a-Si4O5N2, one Kr atom, TS geometry, bottleneck site of one supercell, within a ring formed by 8 Si, 3 N and 5 O atoms, centred 1.86 Å from the closest atom of the undistorted network, shortest contact Kr···O = 2.57 Å | r2SCAN+rVV10 (remark: a learned potential made the glass) | harmonic vibrational frequency of the guest's highest mode with the glass atoms frozen 200 cm^-1 | 2nd highest guest harmonic frequency in the frozen-host approximation 100 cm^-1